First-principles data

Task: estimate the PBE0-D3(BJ)//ωB97X-D3(BJ) result for gaseous RuF⁻ (quintet, anion of: ruthenium monofluoride) (remark: the triplet is spin-contaminated, so the true gap may differ much).
Answer: ΔE(quintet → triplet) excluding zero-point energy 0.39 eV

Task: estimate the r2SCAN+rVV10 result for monoclinic HfO2(-111) bearing 2.3 terminal and 2.3 bridging OH groups per nm², after uptake of 1.5 HCl per nm² (in-plane supercell area: 1.31 nm2) (remark: from a provisional projection).
Answer: ⟨ICOHP⟩ of Cl–Hf bonds, added Cl bound to 1 Hf -3.91 eV and mean chlorine–hafnium bond order (ICOBI) for added chlorine bound to 1 Hf 0.61

Q: What does HSE06 give for an interstitial rhodium atom in β-Si3N4 [P63/m] (spin magnetic moments of 1 and 0 μB in charge states 0 and -1, respectively)?
A: The (-/0) thermodynamic transition level above the valence band edge is 3.87 eV and the (-/0) thermodynamic transition level below the conduction band edge is 1.90 eV.

Task: estimate the PBE0-D3(BJ) on r2SCAN+rVV10 geometries result for one Xe atom in densified non-crystalline SiO2 (energetically preferred site in one glass model, centered 2.77 Å from the nearest atom of the unperturbed network, closest approach Xe–O at 3.00 Å) (remark: not checked against measurements; the glass is a bond-switching model).
Answer: incorporation energy relative to the isolated gas species (negative if bound) 0.77 eV